Computed values

r²SCAN predicts that ordered Mg0.2Zn0.8O in Immm, orthorhombic has an energy of formation of -1.86 eV/atom.

r2SCAN+rVV10 gives MoVSSe3 in P3m1, trigonal an energy of formation of -0.71 eV/atom.